Relaxed structures from a DFT study of interstitial In near the interface of amorphous Al2O3 on amorphous InGaZn4O7

They can include metastable forms and reference structures, such as a clean host or a free molecule. Learned potentials proposed many of the starting structures, and made any amorphous part.

A periodic cell (Al52Ga11In12O155Zn44, charge +1), relaxed in HSE06:
274
Lattice="11 0 0 0 11 0 0 0 25.5228" pbc="T T T"
O 5.431 3.858 0.03
O 8.414 7.688 0.12
Zn 10.333 7.792 0.166
Al 10.641 4.651 0.274
Ga 6.59 0.497 0.397
Zn 5.109 8.662 0.376
In 7.343 5.793 0.483
Zn 2.152 7.111 0.482
O 7.015 9.749 0.553
O 3.246 8.964 0.737
O 3.006 5.649 1.363
O 5.997 7.223 1.434
O 10.762 1.391 1.486
O 3.787 1.812 1.527
In 8.66 2.27 1.638
Zn 10.966 10.476 1.715
O 6.594 1.377 1.987
O 7.5 4.338 1.976
O 10.877 4.485 2.032
In 7.788 8.422 2.086
In 5.518 3.187 2.166
O 1.14 7.612 2.182
Zn 4.469 6.474 2.405
Zn 1.402 5.661 2.591
O 9.051 6.837 2.679
Zn 2.675 8.967 2.671
O 9.591 9.564 2.771
O 1.619 10.62 2.868
Ga 2.986 0.969 2.954
Zn 0.308 2.684 2.977
O 4.761 4.789 3.267
Zn 10.605 7.872 3.376
In 8.98 4.952 3.506
Zn 6.03 0.446 3.64
O 6.982 9.518 3.609
O 3.897 7.827 3.713
O 4.18 10.779 3.692
O 2.074 2.376 3.758
O 5.071 2.347 4.233
Zn 8.646 2.306 4.281
Ga 8.692 10.207 4.38
O 1.923 5.437 4.499
O 10.297 3.497 4.552
In 3.369 3.757 4.631
Zn 5.543 8.549 4.562
Zn 6.006 5.219 4.711
O 7.629 0.742 4.776
Zn 0.911 10.415 4.764
O 7.535 3.937 4.883
O 0.849 8.388 4.883
O 10.193 0.258 5.026
O 6.612 6.943 5.143
Zn 2.589 7.291 5.08
O 9.723 6.207 5.282
Zn 4.116 0.087 5.618
O 8.925 8.89 5.732
In 0.345 4.821 5.789
Ga 8.2 7.187 5.895
O 4.677 4.487 6.048
O 2.217 0.056 6.12
In 6.186 2.809 6.124
O 5.378 9.627 6.154
Zn 9.389 0.961 6.58
In 10.711 7.964 6.594
O 1.755 3.508 6.717
O 4.998 1.278 6.908
O 3.173 7.785 6.872
Zn 1.514 1.587 6.973
Zn 6.568 10.887 7.087
O 7.724 1.471 7.308
O 0.574 6.167 7.446
Zn 2.415 9.541 7.433
O 8.705 7.105 7.734
Zn 5.032 8.509 7.729
O 0.551 9.296 7.842
O 10.752 1.484 7.859
Zn 4.846 5.124 7.859
O 6.455 3.987 8.013
Zn 2.358 6.738 8.264
Ga 2.105 3.763 8.541
O 5.644 6.79 8.5
Zn 4.188 1.005 8.62
Zn 7.414 5.658 8.726
O 6.631 9.662 8.656
O 3.768 10.075 8.768
O 2.558 2.023 8.941
Zn 7.089 2.406 8.906
Zn 0.057 10.804 8.862
Zn 10.066 2.899 8.953
O 3.262 5.069 9.041
Zn 10.359 5.771 9.004
In 8.301 8.59 9.197
O 8.907 4.483 9.298
O 0.583 4.056 9.544
O 9.452 10.181 9.838
O 5.675 1.418 9.922
O 2.483 7.603 9.948
O 8.654 2.111 10.174
O 10.52 7.128 10.346
O 7.596 7.077 10.419
Zn 5.595 7.234 10.402
Zn 5.78 10.336 10.355
O 1.239 10.943 10.387
In 2.897 9.555 10.675
Ga 8.618 0.457 10.98
In 2.203 1.694 11.061
Ga 1.154 7.25 11.133
Ga 8.454 3.742 11.172
Zn 3.513 5.15 11.177
O 4.83 8.836 11.236
O 6.629 3.925 11.322
Ga 5.417 2.502 11.387
O 3.726 3.222 11.496
Zn 0.487 4.428 11.517
Zn 10.818 9.968 11.527
O 7.203 10.569 11.598
O 3.642 0.304 11.727
Zn 9.028 6.985 11.748
O 9.649 4.96 11.875
O 4.98 6.157 11.959
O 1.782 5.777 12.13
O 1.271 8.807 12.087
O 0.763 2.658 12.208
O 9.88 0.469 12.281
O 9.47 8.674 12.691
Zn 6.491 5.315 12.801
O 8.475 2.668 12.916
Zn 4.772 7.866 12.993
O 5.659 1.682 13.13
Zn 7.83 9.597 13.13
Ga 10.215 2.046 13.212
Al 4.184 0.545 13.37
O 8.021 6.273 13.624
Zn 9.697 5.357 13.845
Zn 0.081 8.579 13.754
O 3.06 7.566 13.918
Ga 7.13 2.44 14.139
Zn 4.322 3.264 14.081
Al 2.079 6.095 14.081
O 6.374 8.359 14.112
O 3.19 1.662 14.169
Zn 1.597 2.715 14.202
O 2.747 4.439 14.289
O 0.286 6.684 14.294
O 4.266 10.021 14.311
O 10.543 3.784 14.41
O 6.201 4.089 14.352
O 0.194 1.336 14.539
O 7.23 10.678 14.65
O 1.272 9.695 14.844
Al 2.889 8.983 14.941
Al 7.579 7.344 14.993
Al 5.804 9.796 15.261
Al 0.384 0.035 15.606
O 7.815 1.918 15.788
O 9.034 7.866 15.866
Al 8.149 0.213 16.013
O 4.371 5.69 16.032
O 9.731 10.449 15.983
Al 10.772 3.795 16.129
Al 5.917 4.798 16.065
O 1.9 6.054 16.052
Al 0.261 6.725 16.12
O 4.58 3.23 16.155
Al 3.005 4.423 16.19
O 6.836 6.392 16.243
O 1.503 3.28 16.3
O 5.325 0.185 16.557
O 10.133 5.454 16.607
O 3.21 8.508 16.587
O 6.363 8.921 16.694
O 7.404 4.185 16.986
Al 9.742 8.989 16.985
O 0.915 0.552 17.117
Al 4.833 1.791 17.136
O 0.355 8.242 17.07
O 9.848 2.907 17.259
Al 3.485 6.508 17.395
Al 7.961 2.57 17.535
Al 8.548 5.413 17.536
Al 1.61 2.025 17.581
O 7.738 0.027 17.744
Al 6.418 7.49 17.792
Al 1.954 8.741 17.817
O 3.281 1.559 17.973
O 3.091 4.737 17.967
Al 6.079 10.265 17.961
O 6.17 2.36 18.209
O 5.006 6.615 18.421
O 7.78 6.64 18.574
O 2.406 7.26 18.592
O 9.502 9.465 18.685
O 2.223 10.089 18.882
O 1.075 2.971 18.967
O 8.786 1.922 19.092
Al 10.176 3.115 19.1
O 9.154 4.619 19.093
O 6.012 8.857 19.068
Al 8.949 0.165 19.24
O 5.088 0.155 19.31
Al 3.327 0.389 19.307
Al 2.504 4.224 19.529
Al 5.737 3.115 19.72
O 6.433 4.712 20.035
O 1.104 5.384 19.999
Al 5.175 5.952 20.039
O 3.94 3.092 20.107
Al 8.168 5.677 20.142
Al 10.018 8.552 20.087
O 0.739 8.476 20.193
O 10.691 0.292 20.294
Al 2.008 7.025 20.291
O 9.358 7.034 20.479
Al 5.048 8.661 20.53
Al 1.199 10.198 20.463
O 3.552 5.593 20.586
O 7.787 10.829 20.571
Al 6.128 0.344 20.805
O 2.469 0.43 20.876
O 10.458 3.104 20.942
O 3.332 8.35 20.925
O 5.915 2.056 21.138
O 5.858 7.172 21.141
Al 0.489 4.475 21.339
O 5.346 9.997 21.627
Al 10.721 1.504 21.651
O 9.546 9.223 21.681
Al 4.273 2.591 21.816
O 2.101 3.855 21.923
O 8.327 5.595 22.003
O 1.814 6.716 22.09
Al 9.032 7.323 22.197
Al 8.41 10.508 22.248
Al 3.26 5.365 22.424
O 0.943 10.118 22.483
O 9.247 1.141 22.551
Al 2.326 0.358 22.714
O 4.657 4.074 22.733
Al 2.987 8.079 22.697
O 3.959 1.177 22.825
O 1.027 1.706 22.898
O 10.744 4.96 22.874
O 6.868 0.311 23.04
Al 5.958 7.237 23.008
O 7.621 7.98 22.962
O 4.202 6.83 23.088
Al 8.942 4.616 23.293
Al 5.073 10.528 23.341
O 7.544 3.391 23.355
O 10.412 7.555 23.355
Al 10.595 9.36 23.388
O 3.328 9.776 23.393
Al 7.907 1.683 23.552
Al 1.6 3.398 23.642
Al 0.849 6.401 23.624
Al 5.987 4.194 23.889
O 8.973 9.953 23.944
O 2.255 5.149 23.987
O 6.462 5.863 24.087
O 5.757 8.849 24.075
O 1.934 7.892 24.207
Al 7.639 8.908 24.521
O 2.897 2.81 24.696
O 0.296 3.321 24.89
Al 2.166 9.551 24.92
O 2.18 0.344 24.977
O 5.017 0.383 25.005
O 9.033 4.829 25.061
Al 3.597 1.383 25.344
Zn 0.644 1.496 25.31
O 8.003 1.522 25.29
O 0.296 9.519 25.293
O 0.356 6.194 25.399
Zn 3.5 4.464 25.473

A periodic cell (Al52Ga11In12O155Zn44, net moment 1 μB), relaxed in HSE06:
274
Lattice="11 0 0 0 11 0 0 0 25.5228" pbc="T T T"
O 5.366 3.769 0.009
O 8.487 7.712 0.14
Al 10.631 4.639 0.251
Ga 6.59 0.491 0.396
Zn 2.17 7.078 0.433
Zn 5.107 8.667 0.374
In 7.402 5.842 0.491
Zn 10.43 7.759 0.517
O 7.026 9.745 0.544
O 3.231 8.937 0.732
O 2.99 5.652 1.367
O 5.998 7.236 1.428
O 10.787 1.381 1.493
O 3.775 1.788 1.502
In 8.655 2.269 1.633
Zn 10.957 10.473 1.737
O 6.582 1.375 1.978
O 7.465 4.357 1.954
O 10.872 4.476 2.006
O 0.987 7.622 2.09
In 7.778 8.435 2.093
In 5.505 3.186 2.155
Zn 4.474 6.471 2.4
Zn 1.37 5.671 2.577
O 9.053 6.816 2.597
Zn 2.635 8.951 2.655
O 9.587 9.546 2.788
Ga 2.987 0.962 2.944
O 1.62 10.608 2.861
Zn 0.314 2.685 2.969
O 4.746 4.787 3.258
In 8.966 4.946 3.481
Zn 10.552 7.831 3.481
Zn 6.023 0.463 3.639
O 6.971 9.534 3.606
O 2.077 2.369 3.745
O 3.861 7.828 3.688
O 4.182 10.777 3.687
O 5.069 2.352 4.224
Zn 8.658 2.308 4.279
Ga 8.684 10.223 4.382
O 10.292 3.501 4.526
O 1.907 5.45 4.473
Zn 5.519 8.561 4.544
In 3.357 3.759 4.642
Zn 6.005 5.224 4.695
O 7.624 0.758 4.767
Zn 0.912 10.425 4.766
O 7.538 3.946 4.869
O 0.861 8.399 4.882
O 10.192 0.277 5.007
O 6.623 6.959 5.074
Zn 2.59 7.28 5.096
O 9.738 6.257 5.199
Zn 4.12 0.091 5.613
O 8.926 8.906 5.729
In 0.336 4.824 5.784
Ga 8.2 7.197 5.867
O 4.689 4.502 6.038
O 2.223 0.06 6.111
In 6.193 2.816 6.116
O 5.383 9.627 6.146
Zn 9.406 0.973 6.58
In 10.719 7.988 6.612
O 1.797 3.516 6.692
O 5.007 1.28 6.901
O 3.188 7.791 6.875
Zn 1.528 1.599 6.962
Zn 6.576 10.89 7.081
O 7.733 1.472 7.303
O 0.578 6.183 7.439
Zn 2.429 9.552 7.431
O 8.694 7.088 7.704
Zn 5.04 8.514 7.726
O 10.769 1.498 7.853
Zn 4.849 5.125 7.856
O 0.569 9.318 7.853
O 6.457 3.984 8.009
Zn 2.363 6.744 8.266
Ga 2.11 3.774 8.527
O 5.648 6.792 8.497
Zn 4.196 1.016 8.614
Zn 7.417 5.664 8.701
O 6.634 9.668 8.653
O 3.779 10.086 8.772
Zn 7.097 2.404 8.901
Zn 10.063 2.921 8.925
Zn 0.061 10.826 8.867
O 2.574 2.039 8.95
Zn 10.368 5.772 8.993
O 3.272 5.072 9.051
In 8.315 8.593 9.168
O 8.902 4.496 9.31
O 0.591 4.063 9.542
O 9.46 10.186 9.85
O 5.68 1.424 9.925
O 2.5 7.608 9.956
O 8.665 2.118 10.175
O 10.53 7.13 10.341
O 7.602 7.097 10.416
Zn 5.605 7.244 10.399
Zn 5.793 10.338 10.351
O 1.244 10.952 10.397
In 2.903 9.566 10.673
Ga 8.623 0.464 10.982
In 2.209 1.708 11.057
Ga 1.163 7.252 11.129
Ga 8.461 3.755 11.162
Zn 3.521 5.155 11.164
O 4.835 8.845 11.241
O 6.636 3.926 11.334
Ga 5.427 2.502 11.392
O 3.741 3.23 11.542
Zn 0.493 4.433 11.509
Zn 10.818 9.97 11.519
O 7.199 10.594 11.612
O 3.638 0.313 11.742
Zn 9.036 6.993 11.732
O 9.656 4.969 11.88
O 4.984 6.163 11.959
O 1.788 5.782 12.14
O 1.27 8.807 12.089
O 0.77 2.666 12.22
O 9.879 0.467 12.293
O 9.466 8.671 12.7
Zn 6.497 5.321 12.797
O 8.482 2.678 12.926
Zn 4.769 7.868 12.988
O 5.661 1.683 13.143
Zn 7.828 9.598 13.125
Ga 10.218 2.05 13.21
Al 4.183 0.551 13.381
O 8.02 6.271 13.634
Zn 0.084 8.58 13.747
Zn 9.701 5.364 13.84
O 3.063 7.568 13.928
Ga 7.132 2.447 14.141
Zn 4.318 3.273 14.054
Al 2.08 6.097 14.076
O 6.365 8.354 14.12
O 3.194 1.664 14.197
Zn 1.6 2.719 14.199
O 2.75 4.444 14.299
O 0.292 6.69 14.308
O 4.263 10.024 14.318
O 10.555 3.799 14.413
O 6.199 4.093 14.353
O 0.188 1.349 14.551
O 7.229 10.663 14.661
O 1.27 9.701 14.842
Al 2.886 8.988 14.945
Al 7.574 7.342 14.996
Al 5.799 9.789 15.265
Al 0.384 0.039 15.604
O 7.809 1.912 15.793
O 9.017 7.875 15.877
Al 8.146 0.208 16.016
O 4.376 5.692 16.043
O 9.733 10.454 15.987
Al 10.777 3.8 16.13
Al 5.915 4.791 16.063
O 1.908 6.053 16.066
Al 0.272 6.722 16.129
O 4.583 3.232 16.158
Al 3.012 4.419 16.193
O 1.507 3.281 16.306
O 6.845 6.385 16.254
O 5.323 0.184 16.564
O 10.133 5.459 16.615
O 3.203 8.521 16.592
O 6.332 8.91 16.703
O 7.4 4.179 16.982
Al 9.743 8.992 16.984
O 0.923 0.546 17.116
Al 4.831 1.789 17.137
O 0.354 8.243 17.071
O 9.851 2.905 17.25
Al 3.479 6.503 17.401
Al 7.962 2.57 17.534
Al 8.534 5.419 17.527
Al 1.615 2.02 17.58
O 7.734 0.007 17.744
Al 6.411 7.487 17.801
Al 1.951 8.747 17.824
O 3.282 1.552 17.981
O 3.095 4.729 17.974
Al 6.071 10.259 17.969
O 6.169 2.353 18.214
O 4.997 6.619 18.433
O 7.769 6.633 18.583
O 2.4 7.26 18.592
O 9.505 9.457 18.685
O 2.214 10.089 18.897
O 1.074 2.962 18.966
O 8.792 1.908 19.077
Al 10.175 3.108 19.089
O 9.14 4.603 19.08
O 6.019 8.853 19.081
Al 8.945 0.152 19.238
O 5.083 0.148 19.322
Al 3.322 0.385 19.324
Al 2.503 4.216 19.536
Al 5.725 3.104 19.725
O 6.423 4.699 20.033
O 1.1 5.38 19.987
Al 5.174 5.945 20.048
O 3.929 3.076 20.114
Al 8.168 5.662 20.14
Al 10.014 8.532 20.082
O 0.737 8.469 20.199
O 10.689 0.283 20.302
Al 2.003 7.019 20.29
O 9.378 7 20.467
Al 5.051 8.649 20.538
Al 1.191 10.187 20.488
O 3.551 5.58 20.588
O 7.784 10.839 20.567
Al 6.127 0.338 20.82
O 2.471 0.411 20.9
O 10.45 3.102 20.927
O 3.333 8.335 20.922
O 5.903 2.049 21.146
O 5.859 7.161 21.154
Al 0.478 4.476 21.325
Al 10.713 1.504 21.645
O 5.342 9.986 21.631
O 9.501 9.197 21.651
Al 4.263 2.583 21.827
O 2.089 3.854 21.912
O 8.312 5.585 21.993
O 1.815 6.699 22.085
Al 9.035 7.326 22.182
Al 8.43 10.508 22.24
Al 3.248 5.357 22.428
O 9.237 1.151 22.54
O 0.926 10.1 22.51
Al 2.311 0.35 22.745
O 4.645 4.067 22.739
Al 2.985 8.066 22.693
O 3.947 1.183 22.856
O 1.019 1.706 22.876
O 10.733 4.94 22.863
O 6.866 0.303 23.027
Al 5.959 7.219 23.03
O 7.628 7.933 22.997
O 4.198 6.819 23.094
Al 8.927 4.609 23.283
O 10.418 7.54 23.305
Al 5.08 10.499 23.349
O 7.526 3.385 23.353
O 3.336 9.756 23.39
Al 7.897 1.679 23.547
Al 10.611 9.318 23.476
Al 1.563 3.397 23.626
Al 0.816 6.404 23.614
Al 5.969 4.177 23.912
O 8.981 9.953 23.93
O 2.238 5.14 23.985
O 6.439 5.845 24.128
O 5.767 8.836 24.077
O 1.922 7.888 24.191
Al 7.677 8.89 24.532
O 2.83 2.796 24.71
O 2.186 0.334 24.929
O 0.251 3.299 24.863
Al 2.16 9.54 24.916
O 5.017 0.354 25.005
O 9.022 4.821 25.046
Al 3.607 1.384 25.309
Zn 0.68 1.506 25.337
O 8 1.513 25.282
O 0.302 9.502 25.311
O 0.345 6.177 25.377
Zn 3.465 4.439 25.482

A periodic cell (Al52Ga11In11O155Zn44), relaxed in r2SCAN:
273
Lattice="11 0 0 0 11 0 0 0 25.5228" pbc="T T T"
O 5.518 3.992 0.012
O 8.398 7.698 0.094
Zn 10.316 7.765 0.154
Al 10.584 4.611 0.295
In 7.301 5.791 0.449
Zn 5.154 8.782 0.437
Ga 6.762 0.621 0.485
Zn 2.198 7.124 0.516
O 7.038 9.798 0.599
O 3.278 8.992 0.768
O 3.018 5.622 1.381
O 5.98 7.242 1.441
O 10.753 1.376 1.586
O 3.798 1.879 1.567
Zn 10.945 10.509 1.743
In 5.704 3.21 2.047
O 6.603 1.389 2.126
O 10.819 4.481 2.065
O 7.417 4.556 2.117
In 7.813 8.41 2.075
O 1.263 7.605 2.229
Zn 4.511 6.388 2.407
Zn 1.378 5.64 2.561
O 9.163 6.889 2.658
Zn 2.836 9.015 2.727
O 9.61 9.56 2.798
Zn 0.263 2.629 2.904
O 1.634 10.589 2.876
Ga 2.995 0.971 2.956
O 4.747 4.631 3.252
Zn 10.697 7.914 3.318
In 8.986 4.966 3.422
Zn 6.05 0.262 3.562
O 4.171 10.654 3.584
O 6.998 9.414 3.669
O 1.988 2.319 3.78
O 3.947 7.715 3.752
O 10.147 3.358 4.447
Ga 8.728 10.14 4.401
O 4.794 2.108 4.545
Zn 8.542 2.287 4.544
O 1.85 5.382 4.485
In 3.304 3.702 4.62
Zn 5.974 5.21 4.65
Zn 5.532 8.495 4.622
O 7.652 0.668 4.714
Zn 0.981 10.401 4.742
O 7.409 3.844 4.877
O 0.87 8.355 4.894
O 10.237 0.129 5.127
Zn 2.576 7.223 5.06
O 6.578 6.883 5.246
O 9.634 6.033 5.284
Zn 4.208 0.304 5.526
In 0.266 4.743 5.747
O 8.928 8.797 5.758
Ga 8.201 7.091 5.939
O 4.604 4.55 6.032
O 2.302 0.067 6.087
O 5.355 9.678 6.139
In 6.043 2.842 6.187
Zn 9.43 0.866 6.637
In 10.736 7.986 6.607
O 1.683 3.473 6.701
O 3.197 7.754 6.85
Zn 1.523 1.541 6.954
O 5.07 1.239 7.089
Zn 6.588 10.876 7.099
O 7.779 1.445 7.305
O 0.56 6.152 7.409
Zn 2.504 9.548 7.354
Zn 5.055 8.515 7.698
Zn 4.796 5.181 7.824
O 8.726 7.032 7.778
O 10.786 1.47 7.886
O 0.646 9.286 7.861
O 6.386 3.981 8.057
Zn 2.329 6.745 8.236
Ga 2.068 3.757 8.52
O 5.628 6.798 8.503
Zn 4.151 0.969 8.704
O 6.649 9.625 8.652
Zn 7.361 5.629 8.765
O 3.777 10.036 8.796
O 2.538 2.021 8.945
Zn 7.064 2.366 8.879
Zn 10.041 2.884 8.933
Zn 10.303 5.78 8.941
Zn 0.098 10.783 8.865
O 3.228 5.064 9.029
In 8.325 8.55 9.231
O 8.879 4.462 9.284
O 0.545 4.067 9.52
O 9.473 10.177 9.828
O 2.475 7.558 9.948
O 5.688 1.397 9.956
O 8.637 2.095 10.161
O 10.46 7.147 10.297
Zn 5.763 10.311 10.334
O 7.558 7.034 10.442
Zn 5.558 7.23 10.399
O 1.231 10.942 10.417
In 2.879 9.525 10.684
Ga 8.6 0.44 10.961
In 2.2 1.7 11.076
Zn 3.481 5.167 11.133
Ga 1.1 7.235 11.094
Ga 8.442 3.74 11.151
O 6.617 3.951 11.304
O 4.822 8.824 11.253
Ga 5.417 2.521 11.382
O 3.721 3.239 11.506
Zn 0.468 4.426 11.48
Zn 10.806 9.978 11.54
O 7.199 10.516 11.57
O 3.647 0.291 11.715
Zn 9.004 6.967 11.758
O 9.639 4.966 11.859
O 4.947 6.147 11.958
O 1.75 5.774 12.109
O 1.24 8.781 12.072
O 0.734 2.667 12.196
O 9.839 0.456 12.296
O 9.451 8.663 12.682
Zn 6.481 5.33 12.781
O 8.458 2.68 12.894
Zn 4.778 7.852 13.002
O 5.657 1.684 13.122
Zn 7.821 9.596 13.129
Ga 10.193 2.051 13.205
Al 4.187 0.542 13.359
O 8.016 6.272 13.612
Zn 0.059 8.576 13.744
Zn 9.686 5.347 13.831
O 3.051 7.564 13.897
Zn 4.31 3.28 14.038
O 3.174 1.667 14.136
Ga 7.12 2.453 14.129
Al 2.059 6.094 14.052
O 6.37 8.364 14.114
Zn 1.584 2.722 14.187
O 6.194 4.106 14.333
O 2.73 4.438 14.264
O 0.266 6.68 14.271
O 4.266 10.024 14.31
O 10.522 3.776 14.406
O 0.195 1.331 14.513
O 7.218 10.697 14.631
O 1.269 9.688 14.812
Al 2.889 8.979 14.928
Al 7.588 7.35 14.985
Al 5.803 9.809 15.273
Al 0.384 0.028 15.581
O 7.824 1.936 15.766
O 9.067 7.851 15.842
O 9.727 10.443 15.95
Al 8.155 0.228 15.99
O 4.361 5.694 16.008
O 1.885 6.055 16.029
O 4.566 3.23 16.12
Al 10.764 3.789 16.129
Al 5.917 4.812 16.05
Al 0.245 6.734 16.104
Al 2.994 4.423 16.172
O 6.825 6.411 16.228
O 1.499 3.268 16.284
O 5.321 0.189 16.564
O 10.135 5.449 16.604
O 3.217 8.509 16.575
O 6.426 8.952 16.694
O 7.411 4.195 16.971
Al 9.748 8.993 16.974
O 0.92 0.536 17.097
Al 4.826 1.805 17.121
O 0.367 8.253 17.059
O 9.847 2.889 17.259
Al 3.488 6.509 17.388
Al 7.956 2.567 17.535
Al 8.552 5.422 17.536
Al 1.611 2.012 17.576
O 7.751 0.085 17.728
Al 6.416 7.509 17.787
Al 1.967 8.751 17.826
O 3.082 4.738 17.949
O 3.286 1.565 17.969
Al 6.096 10.302 17.991
O 6.162 2.383 18.185
O 5.018 6.595 18.398
O 7.789 6.666 18.559
O 2.421 7.264 18.592
O 9.5 9.486 18.664
O 2.264 10.105 18.878
O 1.076 2.974 18.952
O 5.965 8.862 19.048
O 8.773 1.954 19.12
Al 10.179 3.13 19.113
O 9.165 4.639 19.088
Al 8.958 0.191 19.242
Al 3.365 0.411 19.325
O 5.127 0.189 19.351
Al 2.505 4.231 19.524
Al 5.747 3.126 19.713
O 6.447 4.728 20.023
O 1.106 5.389 20.006
Al 5.181 5.963 20.036
O 3.941 3.106 20.095
Al 8.182 5.705 20.142
Al 10.03 8.58 20.072
O 0.75 8.493 20.155
O 10.714 0.309 20.274
Al 2.011 7.035 20.3
O 9.372 7.063 20.462
Al 5.019 8.684 20.532
Al 1.224 10.208 20.463
O 7.791 10.796 20.541
O 3.551 5.617 20.583
O 2.482 0.449 20.879
Al 6.158 0.358 20.918
O 10.477 3.123 20.945
O 3.3 8.375 20.936
O 5.926 2.095 21.136
O 5.852 7.196 21.124
Al 0.508 4.489 21.366
Al 10.736 1.517 21.653
O 9.587 9.238 21.676
O 5.306 9.986 21.651
Al 4.28 2.613 21.817
O 2.122 3.866 21.939
O 8.344 5.644 21.991
O 1.804 6.733 22.109
Al 9.043 7.366 22.192
Al 8.428 10.505 22.231
Al 3.273 5.393 22.439
O 9.243 1.147 22.5
O 0.964 10.115 22.479
Al 2.343 0.371 22.723
O 4.673 4.112 22.709
Al 2.97 8.113 22.724
O 3.986 1.18 22.811
O 6.85 0.339 22.905
O 1.052 1.714 22.894
O 10.75 4.971 22.892
O 7.622 8.063 22.922
Al 5.962 7.301 22.997
O 4.205 6.876 23.084
O 7.552 3.432 23.25
Al 8.942 4.64 23.276
O 10.415 7.57 23.38
Al 10.611 9.383 23.421
O 3.324 9.807 23.44
Al 5.086 10.564 23.387
Al 7.893 1.711 23.511
Al 1.649 3.377 23.676
Al 0.854 6.398 23.666
Al 6.03 4.238 23.828
O 8.979 9.985 23.938
O 2.277 5.158 24.004
O 6.492 5.913 24.018
O 5.775 8.891 24.105
O 1.94 7.901 24.25
Al 7.641 8.957 24.532
O 3.012 2.818 24.668
O 0.363 3.326 24.934
O 2.172 0.381 25.045
O 9.014 4.871 25.036
Al 2.169 9.578 24.978
O 5.09 0.425 25.058
O 7.988 1.595 25.194
O 0.289 9.518 25.308
Al 3.632 1.381 25.401
Zn 0.585 1.506 25.436
O 0.355 6.168 25.445
Zn 3.533 4.469 25.486
